DFT results

Task: estimate the HSE06 on r2SCAN+rVV10 geometries result for polar o-ZrO₂ with 12.5% of the cations replaced by Y and 3.12% of the O sites left vacant as compensation (coherent with the (001) plane of the polar phase at 0% biaxial strain, in its own most stable orientation, one SQS supercell (Zr₂₈Y₄O₆₂)) (remark: not checked against measurements; a more distorted form of the stress-free polar phase is lower).
Answer: top of the occupied states relative to that of the polar orthorhombic Pca2_1 film, anion-aligned 0.00 eV and CBM position referenced to the CBM of the polar Pca21 film, using anion alignment 0.00 eV

Task: estimate the HSE06 on r2SCAN+rVV10 geometries result for Hf₀.₅Zr₀.₅O₂ in the tetragonal P42/nmc phase (coherent with the (101) plane of the polar phase at +1% biaxial strain, in its own most stable orientation, one SQS supercell (Hf₁₆Zr₁₆O₆₄)) (remark: not checked against measurements).
Answer: top of the occupied states relative to that of the polar orthorhombic Pca2_1 film, anion-aligned -0.23 eV and CBM position referenced to the CBM of the polar Pca21 film, using anion alignment 0.03 eV

Task: estimate the HSE06 on r2SCAN+rVV10 geometries result for La-doped orthorhombic Pbcn HfO₂ with 12.5% of cation sites doped and charge-compensating O vacancies on 3.12% of O sites (coherent with the (001) plane of the polar phase at -2% biaxial strain, in its own most stable orientation, one SQS supercell (Hf₂₈La₄O₆₂)) (remark: not checked against measurements; the polar phase is strongly distorted).
Answer: top of the occupied states relative to that of the polar orthorhombic Pca2_1 film, anion-aligned -0.35 eV and CBM position referenced to the CBM of the polar Pca21 film, using anion alignment -0.81 eV

Task: estimate the HSE06 on r2SCAN+rVV10 geometries result for monoclinic (P21/c) HfO2 with Gd on 6.25% of the cation sites and compensating vacancies on 1.56% of the O sites (clamped to the polar phase's (111) plane at 0% biaxial strain, in its own lowest orientation, one quasi-random Hf30Gd2O63 cell) (remark: not checked against measurements; the monoclinic phase is strongly distorted; 4f levels left out).
Answer: top of the occupied states relative to that of the polar orthorhombic Pca2_1 film, anion-aligned -0.05 eV and CBM position referenced to the CBM of the polar Pca21 film, using anion alignment 0.62 eV

Q: What does HSE06 on r2SCAN+rVV10 geometries give for polar o-HfO₂ with 12.5% of the cations replaced by Y and 3.12% of the O sites left vacant as compensation (coherent with the (001) plane of the polar phase at 0% biaxial strain, in its own most stable orientation, one SQS supercell (Hf₂₈Y₄O₆₂)) (remark: not checked against measurements)?
A: The top of the occupied states relative to that of the polar orthorhombic Pca2_1 film, anion-aligned is 0.00 eV and the CBM position referenced to the CBM of the polar Pca21 film, using anion alignment is 0.00 eV.

Q: What does HSE06 on r2SCAN+rVV10 geometries give for vacancy-compensated Zn-doped Hf₀.₅Zr₀.₅O₂ (monoclinic, P21/c) with 3.12% Zn on cation sites and 1.56% vacancies on O sites (coherent with the (111) plane of the polar phase at +2% biaxial strain, in its own most stable orientation, one SQS supercell (Zr₁₆Hf₁₅ZnO₆₃)) (remark: not checked against measurements)?
A: The top of the occupied states relative to that of the polar orthorhombic Pca2_1 film, anion-aligned is -0.11 eV and the CBM position referenced to the CBM of the polar Pca21 film, using anion alignment is -0.10 eV.

Task: estimate the HSE06 on r2SCAN+rVV10 geometries result for monoclinic (P21/c) ZrO2 with uncompensated vacancies on 3.12% of the O sites (clamped to the polar phase's (001) plane at 0% biaxial strain, in its own lowest orientation, Zr32O62 cell) (remark: not checked against measurements).
Answer: top of the occupied states relative to that of the polar orthorhombic Pca2_1 film, anion-aligned 0.58 eV and CBM position referenced to the CBM of the polar Pca21 film, using anion alignment -0.12 eV

Task: estimate the HSE06 on r2SCAN+rVV10 geometries result for O-deficient t-Hf₀.₅Zr₀.₅O₂ (P42/nmc) with 1.56% of O sites vacant and uncompensated (coherent with the (111) plane of the polar phase at -2% biaxial strain, in its own most stable orientation, one SQS supercell (Hf₁₆Zr₁₆O₆₃)) (remark: not checked against measurements; the tetragonal cell is distorted, and is tetragonal only on average).
Answer: top of the occupied states relative to that of the polar orthorhombic Pca2_1 film, anion-aligned 0.02 eV and CBM position referenced to the CBM of the polar Pca21 film, using anion alignment -0.08 eV

Task: estimate the HSE06 on r2SCAN+rVV10 geometries result for tetragonal (P42/nmc) ZrO2 with La on 6.25% of the cation sites and compensating vacancies on 1.56% of the O sites (clamped to the polar phase's (111) plane at -3% biaxial strain, in its own lowest orientation, one quasi-random Zr30La2O63 cell) (remark: not checked against measurements; the tetragonal cell is distorted, and is tetragonal only on average).
Answer: top of the occupied states relative to that of the polar orthorhombic Pca2_1 film, anion-aligned -0.12 eV and CBM position referenced to the CBM of the polar Pca21 film, using anion alignment 0.26 eV

Task: estimate the HSE06 on r2SCAN+rVV10 geometries result for antipolar orthorhombic (Pbca) HfO2 with Sc on 6.25% of the cation sites and compensating vacancies on 1.56% of the O sites (clamped to the polar phase's (001) plane at -1% biaxial strain, in its own lowest orientation, one quasi-random Hf30Sc2O63 cell) (remark: not checked against measurements).
Answer: top of the occupied states relative to that of the polar orthorhombic Pca2_1 film, anion-aligned -0.13 eV and CBM position referenced to the CBM of the polar Pca21 film, using anion alignment -0.05 eV